## reaction of the OH⁻ anion with Sn(OH)3–OSn(OH)3 (model compound for SnO2) that cleaves the Sn–O linkage in water, 6 extra explicit H2O, [etchant] = 1 M, hydrolysis pathway
ωB97M-V/SMD//B3LYP-D4 results
remark: this method missed its lab check; rough, as its top isn't a saddle; the metal has fewer neighbors than in many solids, so may react far more easily than its film; the metal may hold too few waters; ωB97M-V's barriers on metals are below measured ones; forms with a further bridge, which can be much lower, were left out
gas-phase electronic contribution to the activation free energy at 25 °C: 71.1 kJ/mol
continuum solvation contribution to the Gibbs energy of activation at 25 °C: -22.4 kJ/mol
zero-point component ΔE_ZPE of the Gibbs activation energy at 25 °C: -6.9 kJ/mol
thermal enthalpy contribution to the Gibbs free energy of activation at 25 °C: 3.1 kJ/mol
contribution of the entropy of activation to ΔG‡ at 25 °C (−TΔS‡): -8.1 kJ/mol

## Co(0001), with a full layer of H in fcc hollows, band of the in-plane vibration of H bonded to three Co (the 4th highest in wavenumber of 4 such; 6 modes per cell), slab model with a cell area of 0.8 nm²
r2SCAN+rVV10 results
remark: such values missed their lab check in r2SCAN+rVV10
intensity-weighted mean harmonic frequency: 927 cm-1
harmonic vibrational frequency upon H-to-D isotopic substitution: 656 cm-1

## InGaZnO4 in P2/m, W on In's site next to a vacancy of Zn, Ga and Zn ordered in rows, charge +1, on the In site with 6 O at 2.17 to 2.23 Å
r2SCAN results
remark: such values missed their lab check, which had only other elements
Zn 2p initial-state CLS (binding-energy scale, perfect-crystal reference) of one atom at a distance of 2.9 Å from the defect centre: 0.53 eV
Ga 2p initial-state CLS (binding-energy scale, perfect-crystal reference) of one atom at a distance of 2.9 Å from the defect centre: 0.49 eV
Zn 2p initial-state CLS (binding-energy scale, perfect-crystal reference) of one atom at a distance of 4.3 Å from the defect centre: -0.05 eV
Ga 2p initial-state CLS (binding-energy scale, perfect-crystal reference) of one atom at a distance of 4.4 Å from the defect centre: -0.19 eV
Zn 2p initial-state CLS (binding-energy scale, perfect-crystal reference) of one atom at a distance of 4.4 Å from the defect centre: -0.17 eV

## corundum-type gallium(III) oxide, Ga-site Ge, q = +1, defect density 1×10²⁰ cm⁻³, without phonon-carrier scattering, orientational average
r2SCAN + T-matrix and Boltzmann transport results
remark: this method missed its lab check on dopants that give free carriers; the defect's scattering is probably a little low
κ_ph at room temperature for a 20 nm phonon-boundary scattering length: 5.87 W m⁻¹ K⁻¹
κ_ph at room temperature for a 100 nm phonon-boundary scattering length: 9.13 W m⁻¹ K⁻¹
κ_ph at room temperature for a 1000 nm phonon-boundary scattering length: 13.5 W m⁻¹ K⁻¹